{"formula": "decomposition of adsorbed cyclo[C(CH2CH3)(SiI3)CHCHCHCH] to surface-bound ethylcyclopentadienyl and SiI3 on the silicon-terminated (011) face of IrSi (lattice constants b < a < c)", "xc": "harmonic transition-state theory on optB88-vdW//rev-vdW-DF2", "remark": "the same calculation in rev-vdW-DF2 missed its lab check on barriers", "log10 k_fwd (s⁻¹) at 200 °C": 4.2, "log10 k_fwd (s⁻¹) at 300 °C": 6.0, "log10 k_fwd (s⁻¹) at 400 °C": 7.3, "log10 of the backward rate constant in site⁻¹ s⁻¹ at 300 °C and unit coverages": -7.2, "log10 of the reactive uptake coefficient per gas-surface collision at T = 300 °C": 0.0}